amorphous Si2N2O with 1.7 NH2, 3.4 OH and 3.4 NH per nm², F atom (bonded to C; one of 6 alike) of intact adsorbed hexafluoroacetylacetone (enol), coverage 0.85 per nm² by r2SCAN+rVV10 (remark: one small patch, and a learned potential made the glass; the surface is metastable, as it has a lower form; at best metastable, as a reacted form is lower) => d_F-C 1.34 Å, vertical distance above the highest heavy atom of the adsorbate-free surface 2.6 Å
4H-SiC (P63mc), Ti on Si's site next to interstitial F, 4H polytype, charge +1, nearly C3v symmetry by RPBE at r2SCAN's lattice => length of the defect's F-C bond 1.453 Å